Simulation summary

compound; space group; case; functional; remark; result
HfZrO₄; Pc, monoclinic; scandium-silicon pair (Sc_Hf–Si_Hf), polar orthorhombic phase, Hf and Zr in alternate (001) planes, charge -1, atom: O with 2 Zr at 2.05 to 2.15 Å, 1 Sc at 2.06 Å and 1 Si at 2.66 Å, 2.1 Å from the defect; HSE06 ΔSCF on r2SCAN geometries; such values missed their lab check; "oxygen 1s core-electron binding energy minus its value at the same site in the defect-free lattice -0.98 eV; O 1s core-level binding energy shift relative to the average over O sites in the perfect crystal -0.75 eV"
the reaction Si2H6* → SiH3SiH2* + H* on Si-terminated Mo3Si(110) precovered with 17.7 F per nm²; -; 1.35 nm² cell; r2SCAN+rVV10//rev-vdW-DF2; "not checked against measurements; the surface itself rearranges; it may split as it lands; the layer rearranges into a higher form than its reference, and a lower one may exist; an adsorbed state may be short-lived"; reaction energy at infinite separation of the adsorbed species 1.80 eV
wurtzite AlN; P6₃mc, hexagonal; gallium-hafnium pair (Ga_Al–Hf_Al), charge +1, atom: Ga with 4 N at 1.93 to 1.97 Å, part of the defect; r2SCAN meta-GGA; -; net Bader charge on Ga in the ground state 1.60 e
transgranular (lattice) diffusion of Br in fcc Rh; -; -; RPBE; the same calculation in r2SCAN missed its lab check; migration barrier of the Br_Rh–V_Rh complex 2.00 eV